First-principles data

SrCl$_2$·H$_2$O (#62) was studied in r²SCAN, where its first-neighbor distance r(O–H) equals 0.97 Å, its first-neighbor distance r(H–Cl) equals 2.34 Å and its first-neighbor distance r(Sr–O) equals 2.64 Å. CuLa$_2$S$_6$Sb (#14) was studied in r²SCAN, where its normalized first moment of the occupied Sb 5s projected density of states about E$_F$ equals -10.22 eV, its per-atom electron population of the occupied Sb(5p) states equals 2.4, its per-atom electron population of the occupied S(3p) states equals 4.7 and its normalized first moment of the occupied S 3p projected density of states about E$_F$ equals -2.79 eV. Sc6PdAs2Se3 (C2/m) was studied in r²SCAN, where its per-atom electron population of the occupied Sc(3d) states equals 1.9, its normalized first moment of the occupied Sc 3d projected density of states about E$_F$ equals -2.88 eV, its per-atom electron population of the occupied Pd(4d) states equals 9.3, its normalized first moment of the occupied Pd 4d projected density of states about E$_F$ equals -3.65 eV, its per-atom electron population of the occupied As(4s) states equals 1.6 and its normalized first moment of the occupied As 4s projected density of states about E$_F$ equals -11.52 eV. Within r²SCAN, Ca$_4$IrMg (#15) is found to have a resistivity × MFP, worst axis of 27.3 ×10⁻¹⁶ Ω m². C$_8$H$_{12}$CdCl$_2$N$_6$O$_6$ (#2) was studied in r2SCAN+rVV10, where its per-atom electron population of the occupied Cd(4d) states equals 10, its DOS-weighted average of E − E$_{VBM}$ over occupied Cd 4d states equals -6.57 eV, its per-atom electron population of the occupied C(2p) states equals 2.4, its DOS-weighted average of E − E$_{VBM}$ over occupied C 2p states equals -5.72 eV, its per-atom electron population of the occupied O(2p) states equals 4.6 and its DOS-weighted average of E − E$_{VBM}$ over occupied O 2p states equals -3.79 eV. Within r²SCAN, As$_2$Pd$_2$Yb (#139) is found to have an ε$_1$ at 633 nm of -2.4 and an optical dielectric constant (imaginary part, 633 nm) of 14. Au$_3$Bi$_2$In$_2$ (#12) was studied in r2SCAN+rVV10, where its ΔE$_f$ equals -0.05 eV per atom. K2IrAgH6 (P-3m1) was studied in r²SCAN, where its atomic volume equals 15.2 Å³ per atom. Cl$_5$O$_6$Si$_2$Tb$_3$ (#12) was studied in r²SCAN, where its rigidity modulus equals 30.1 GPa, its tensile modulus equals 77.2 GPa, its ν equals 0.28, its ρ$_{calc}$ equals 4.27 g/cm3, its incompressibility K equals 57.0 GPa and its universal anisotropic index equals 1.4. C7H6N2S3 (P21/c) was studied in r2SCAN with spin–orbit coupling, where its spin splitting ΔE$_{VB}$ equals 0.00 meV, its linear-in-k valence-band spin-splitting parameter equals 0.00 eV Å, its spin splitting of the conduction band equals 0.00 meV and its spin-splitting strength α in the conduction band equals 0.00 eV Å. PtRhTe$_2$ (#38) was studied in r²SCAN, where its first-neighbor distance r(Pt–Te) equals 2.62 Å and its first-neighbor distance r(Rh–Te) equals 2.63 Å. Within r2SCAN+U, magnesium cobalt diphosphate (#14) is found to have a max. atomic-sphere spin moment m$_s$ of 2.64 μB, a mean spin-splitting energy over the uppermost 1 eV of the occupied bands of 0.014 eV, a splitting between spin-up and spin-down bands averaged over the bottom 1 eV of empty states of 0.002 eV and a stabilization energy of the best altermagnetic state over the best competing magnetic state of -0.1 meV per magnetic atom. Within r²SCAN, BGeLiS$_4$ (#82) is found to have an elastic constant C$_{16}$ of -4.5 GPa. PRuTa (#189) was studied in r²SCAN, where its total magnetic moment per atom equals 0.09 μB per atom. Ca3In2N4 (C2/c) was studied in r²SCAN, where its linear pressure coefficient of E$_g$ equals 36.4 meV/GPa, its calculated volumetric deformation potential of the energy gap equals -3.53 eV, its calculated V(∂E$_g$^dir/∂V) equals -3.53 eV and its incompressibility K equals 97.0 GPa. Within r2SCAN+U, K$_2$Fe$_4$Cm$_2$O$_{11}$ (#65) is found to have a ΔE$_f$ of -2.17 eV per atom. Within r²SCAN, AgBa$_2$Sn$_2$ (#12) is found to have a first-neighbor distance r(Sn–Sn) of 2.83 Å, a first-neighbor distance r(Ag–Sn) of 2.88 Å and a first-neighbor distance r(Ba–Sn) of 3.55 Å. C$_3$H$_6$IN$_3$S$_2$ (#15) was studied in r2SCAN+rVV10, where its per-atom electron population of the occupied S(3p) states equals 3.8, its DOS-weighted average of E − E$_{VBM}$ over occupied S 3p states equals -3.14 eV, its per-atom electron population of the occupied I(5p) states equals 5.7 and its DOS-weighted average of E − E$_{VBM}$ over occupied I 5p states equals -0.37 eV. Cs$_6$O$_6$Pa (#148) was studied in r2SCAN+rVV10, where its atomic volume equals 24.6 Å³ per atom. Within r²SCAN, Ga$_6$Ir$_7$Sc$_4$ (#229) is found to have an unscreened plasma energy of the conduction electrons of 2.71 eV, an energy of the lowest plasmon mode of 15.72 eV, a solar absorptance of an opaque sample of 46 %, a daylight transmission at 10 nm thickness of 23 % and a mean imaginary part of the interband dielectric function from 800 to 2500 nm of 43. Within r²SCAN, the 121Sb Mössbauer spectrum of CuSnSbO6 (P42nm) is found to have a Sb isomer shift relative to InSb of 8.15 mm/s, an antimony nuclear quadrupole coupling e²Qq of 2.36 mm/s, a principal component of the electric field gradient at the antimony site of -5.39 ×10²¹ V/m² and an electric field gradient asymmetry η at the antimony nucleus of 0.43. Within r2SCAN+U, CoF$_4$K (#63) is found to have a Co quadrupolar coupling constant C$_Q$ (absolute value) of 151 MHz and a maximum cobalt nuclear quadrupole resonance (NQR) frequency of 32.5 MHz. Within r2SCAN shifted to the HSE06 gap, O$_4$TaZr (#109) is found to have a n$_o$(589 nm) of 0.92 and a refractive index at 589 nm for light polarized along c of 1.42. C$_2$H$_8$Co$_2$O$_8$P$_2$ (#14) was studied in r2SCAN+rVV10, where its incompressibility equals 53 GPa.